Simulation summary

| Compound | System | Functional | Core-level Al 2p3/2 binding-energy shift (relative to the substrate's own line) [eV] |
|---|---|---|---|
| bare (0001) surface of α-Al2O3 | surface Al atom (bonded to 3 O, and to O of the adsorbate; 0.3 Å above the adsorbate-free surface's top heavy atom) beside intact adsorbed EtOH, areal coverage of 0.73 per square nanometer | HSE06 ΔSCF on r²SCAN+rVV10 geometries | -0.03 |